Calculated properties

| Crystal | Space group | System | Method | Remark | Surface formation energy [J m-2] |
|---|---|---|---|---|---|
| Ta3B2 | P4/mbm, #127 | (100) surface plane, 6.2 Å thick | PET-OMat-S (machine-learned potential) | - | 3.0 |
| Cd3ZnS2Se2 | Cm, #8 | (010) surface plane, 10.4 Å thick | DFT-r2SCAN | doubtful: it includes the strain energy of another functional's geometry | 0.4 |
| BaTa2O6 | Pbam | (100) surface, 6.1 Å film | SevenNet-l3i5+D3(BJ) (machine-learned potential) | - | 1.0 |
| Cs2BrI | P4/mmm, #123 | (110) surface plane, 6.2 Å thick | DFT-r2SCAN | - | 0.1 |
| 2H-AlP | - | (10-10) surface plane, 10.0 Å thick | AM05 | - | 0.8 |
| WMoC | P21212, #18 | (001) surface plane, 18.1 Å thick | DFT-PBE | doubtful: it includes the strain energy of another functional's geometry | 3.3 |
| Pb4S3Se | R-3m | (10-10) surface, 6.2 Å film | DFT (LDA) | doubtful: it includes the strain energy of another functional's geometry | 0.6 |
| RuCoGeSi | P21, #4 | (100) surface plane, 13.9 Å thick | DFT-r2SCAN | doubtful: it includes the strain energy of another functional's geometry | 2.2 |